Computed values

[DFT (PBE)] Ga5P3As2 (R3m): hole effective mass (harmonic mean over directions) = 0.136 m₀
[MACE-MPA-0 (machine-learned potential)] zabuyelite (dilithium carbonate) (C2/c), neutral lithium vacancy defect, 36-atom cell, chemical potentials of the pure elements: E_form = 3.87 eV
[PET-OMat-S (machine-learned potential)] Ge3Si3N8 (P-6), antimony dopant on a silicon site, substitution level 1/6: energy of substitution = 5.71 eV
[r2SCAN meta-GGA] Y2Al3SnSi (Cm), indium dopant on a tin site, substitution level 1/4: average DOS within approximately ±0.4 eV of the Fermi level = 0.307 states/eV per atom
[rev-vdW-DF2] boron nitride (P-6m2), isolated sheet, 4-layer slab: cleaving energy = 0.39 J m⁻²
[DFT (PBEsol)] NiAs2 (P-1), neutral Li interstitial, 30-atom cell: maximum host-atom displacement = 0.820 Å
[PET-MAD-S 1.6 (machine-learned potential)] Au3Cu (Pm-3m), (111) surface, 4.6 Å film: γ_surf = 0.91 J m⁻²
[DFT (PBEsol)] Ta2W2CN3 (P3m1), oxygen dopant on a nitrogen site (next to 6 W), substitution level 1/12: average DOS within approximately ±0.4 eV of the Fermi level = 0.269 states/eV per atom